{"compound": "Au5CuSn6", "space_group": "P-3m1", "system": "+0.8% biaxial strain in the (0001) plane", "method": "DFT-PBEsol", "atomic volume [Å^3/atom]": 22.0}